Computed values

- Σ17 (410)[001] symmetric tilt grain boundary in fcc Cu, 0 K tensile test normal to the GB at fixed cross section, bicrystal model with 54 sites, 3.6 Å smallest width and 12 Å GB spacing, plane waves up to 450 eV, elongation relative to the clean bicrystal, tension positive: DFT (PBEsol) axial stress at an applied strain of 14.25% 16.3 GPa
- (10$\bar{1}$5)[1$\bar{2}$10] symmetric tilt grain boundary in hcp Ru, 0 K tensile test normal to the GB at fixed cross section, bicrystal model with 60 sites, 2.7 Å smallest width and 12 Å GB spacing, plane waves up to 450 eV, elongation relative to the clean bicrystal, tension positive: r2SCAN meta-GGA (remark: not fully relaxed) axial stress at an applied strain of 10.5% 19.1 GPa, axial stress at an applied strain of 12% 19.4 GPa, axial stress at an applied strain of 15% 18.3 GPa, axial stress at an applied strain of 18% 19.8 GPa
- IrAl Σ3 (112)[1$\bar{1}$0] symmetric tilt grain boundary (CsCl-type structure), 0 K tensile test normal to the GB at fixed cross section, bicrystal model with 40 sites, 4.2 Å smallest width and 12 Å GB spacing, plane waves up to 450 eV, elongation relative to the clean bicrystal, tension positive: r2SCAN meta-GGA axial stress at an applied strain of 0% 0.0 GPa, axial stress at an applied strain of 3% 11.1 GPa, axial stress at an applied strain of 6% 19.2 GPa, axial stress at an applied strain of 9% 25.2 GPa, axial stress at an applied strain of 12% 29.4 GPa, axial stress at an applied strain of 13.5% 30.9 GPa
- Σ9 (221) symmetric tilt grain boundary about the [1$\bar{1}$0] axis in fcc Ir, 0 K tensile test normal to the GB at fixed cross section, bicrystal model with 76 sites, 5.4 Å smallest width and 13 Å GB spacing, plane waves up to 450 eV, elongation relative to the clean bicrystal, tension positive: DFT (PBEsol) (remark: not fully relaxed) axial stress at an applied strain of 10.5% 24.0 GPa, axial stress at an applied strain of 12% 23.8 GPa
- Ga replacing Al at the Σ5 [001](210) symmetrical tilt boundary of fcc Al, one Ga per 0.18 nm² of grain boundary, 0 K tensile test along the boundary normal without Poisson contraction, 32-site bicrystal, smallest width 4.0 Å, boundary separation 15 Å, strain referenced to the pristine bicrystal length, tensile positive: RPBE (remark: not fully relaxed) axial stress at an applied strain of 15% 3.2 GPa
- RhAl Σ3 (111)[1$\bar{1}$0] symmetric tilt grain boundary (CsCl-type structure), 0 K tensile test normal to the GB at fixed cross section, bicrystal model with 28 sites, 4.2 Å smallest width and 12 Å GB spacing, plane waves up to 450 eV, elongation relative to the clean bicrystal, tension positive: r2SCAN meta-GGA (remark: not fully relaxed) axial stress at an applied strain of 15% 13.1 GPa, axial stress at an applied strain of 18% 12.7 GPa